Calculated properties

Within GGA-PBEsol, Cs2LuScTe4 (R-3m) is found to have an elastic stiffness coefficient c33 of 62.53 GPa, an elastic stiffness coefficient c44 of 21.59 GPa, a polycrystalline Poisson's ratio ν (Hill average) of 0.253, a vL (polycrystal) of 3.102 km/s, a S-wave velocity of the polycrystalline material of 1.784 km/s and a Debye characteristic temperature from elastic data of 179.4 K. FrKNaP (P-3m1) was studied in r²SCAN, where its elastic stiffness coefficient c33 equals 5.29 GPa and its elastic stiffness coefficient c44 equals 4.17 GPa. Zr6C (P-31m) was studied in HISS, where its elastic stiffness coefficient c33 equals 215.3 GPa, its elastic stiffness coefficient c44 equals 68.72 GPa, its polycrystalline Poisson's ratio ν (Hill average) equals 0.238, its vL (polycrystal) equals 5.759 km/s, its S-wave velocity of the polycrystalline material equals 3.379 km/s and its Debye characteristic temperature from elastic data equals 402.2 K. Within GGA-PBEsol, IrRu (P-3m1) is found to have an elastic stiffness coefficient c33 of 699.8 GPa, an elastic stiffness coefficient c44 of 121.5 GPa, a polycrystalline Poisson's ratio ν (Hill average) of 0.295, a vL (polycrystal) of 5.816 km/s, a S-wave velocity of the polycrystalline material of 3.136 km/s and a Debye characteristic temperature from elastic data of 435.4 K. Within r²SCAN, Ca5Pt2Sn (I4/mcm) is found to have an elastic stiffness coefficient c33 of 56.15 GPa, an elastic stiffness coefficient c44 of 24.28 GPa, a polycrystalline Poisson's ratio ν (Hill average) of 0.293, a vL (polycrystal) of 3.646 km/s, a S-wave velocity of the polycrystalline material of 1.974 km/s and a Debye characteristic temperature from elastic data of 217.0 K. Within r²SCAN, ScZr4TiGe4 (P4/m) (keeping the ScZr4TiSi4 lattice) is found to have an elastic stiffness coefficient c33 of 235.3 GPa, an elastic stiffness coefficient c44 of 119.6 GPa, a polycrystalline Poisson's ratio ν (Hill average) of 0.246, a vL (polycrystal) of 6.304 km/s, a S-wave velocity of the polycrystalline material of 3.661 km/s and a Debye characteristic temperature from elastic data of 459.4 K. ZrW2 (P63/mmc) (keeping the TiW2 lattice) was studied in r²SCAN, where its elastic stiffness coefficient c33 equals 436.2 GPa, its elastic stiffness coefficient c44 equals 83.16 GPa, its polycrystalline Poisson's ratio ν (Hill average) equals 0.344, its vL (polycrystal) equals 5.388 km/s, its S-wave velocity of the polycrystalline material equals 2.629 km/s and its Debye characteristic temperature from elastic data equals 340.8 K. V2MoCrN4 (P-6m2) was studied in r²SCAN, where its elastic stiffness coefficient c33 equals 835.7 GPa, its elastic stiffness coefficient c44 equals 242.1 GPa, its polycrystalline Poisson's ratio ν (Hill average) equals 0.221, its vL (polycrystal) equals 9.704 km/s, its S-wave velocity of the polycrystalline material equals 5.806 km/s and its Debye characteristic temperature from elastic data equals 926.2 K.